Calculated properties

formula; symmetry; system; method; atomic volume [A^3/atom]
orthorhombic Ni16Be8Si8H; Immm, no. 71; ISPIN = 1; r²SCAN; 9.6
Gd3ZnO; Pm-3m; -; r²SCAN+rVV10; 21.5